Calculated properties

Compound, System, Method, Remark, Calculated mean energy of the Ce f level in the gap (above the valence band edge) [eV], Calculated bottom of the Ce f level in the gap (above the valence band edge) [eV], Calculated top of the Ce f level in the gap (above the valence band edge) [eV], Filling of the Ce f level in the gap [%], Share on Ce of the Ce f level in the gap [%]
Ce-doped rutile GeO2 (P42/mnm) with 6.25% of the Ge sites substituted (2.2×10²¹ cm⁻³), "periodic array of neutral dopants, at the undoped r2SCAN lattice, site symmetry mmm, no spin-orbit coupling", LAK on r2SCAN geometries, "not checked against measurements; another form is close in energy, and other methods may prefer it", 2.79, 2.79, 2.80, 0.0, 99